Simulation summary

We ran SOGGA11 on MnZnF4 in P-1, triclinic (remark: not the ground state) and found that its highest spin magnetic moment among all atomic sites is 4.652 μB. We ran r2SCAN on Pd4Cu3Ge in I4/mmm, tetragonal (+1.2% (001) biaxial strain) and found that its lattice strain perpendicular to the (001) planes is -1.469 %.